compound, symmetry, system, theory, result
AgCa5, #12, -, DFT-r2SCAN, "unit-cell parameter a 13.24 Å; b 3.831 Å; unit cell dimension c 9.523 Å; mass density 2.296 g cm⁻³; mean NN distance 3.311 Å; ∠(a, c) of the conventional cell 112.6 degrees"
Hf2N4ScZr, #10, -, DFT-r2SCAN, unit-cell parameter a 5.546 Å; b 3.204 Å; unit cell dimension c 5.557 Å
Co2Mo2Ru3, #156, "point defect Ni_Co (site 4 of 4), 25% Ni", DFT-r2SCAN, unit-cell parameter a 2.707 Å; unit cell dimension c 29.79 Å; mean distance between the dopant and its 12 nearest neighbours 2.612 Å; per-atom volume change ΔV/V_0 -0.071 %
Ga4Sb2SeSn, #121, "point defect Bi_Sb, 1 in 10", DFT-HSE06, unit-cell parameter a 6.078 Å; unit cell dimension c 12.19 Å; mean distance between the dopant and its 4 nearest neighbours 2.711 Å; per-atom volume change ΔV/V_0 0.509 %
Ga2AlB3As6, P1, -, DFT-r2SCAN, unit-cell parameter a 3.670 Å; b 7.471 Å; unit cell dimension c 8.250 Å
As4Ca2Cu3Ni, #115, "point defect Fe_Cu (4-fold site), 1 in 12", DFT-r2SCAN, unit-cell parameter a 4.178 Å; unit cell dimension c 9.911 Å; mean distance between the dopant and its 4 nearest neighbours 2.412 Å; per-atom volume change ΔV/V_0 0.097 %
AgF6Rh, #148, "point defect Bi_Ag, 1 in 4", DFT-r2SCAN, unit-cell parameter a 5.111 Å; unit cell dimension c 14.63 Å; mean distance between the dopant and its 6 nearest neighbours 2.281 Å; per-atom volume change ΔV/V_0 3.555 %
ordered Bi2S1.5Te1.5, #8, -, rev-vdW-DF2, unit-cell parameter a 7.303 Å; b 4.216 Å; unit cell dimension c 19.72 Å; mass density 7.248 g cm⁻³; mean NN distance 2.969 Å; average distance from S to its 3 nearest neighbors 2.926 Å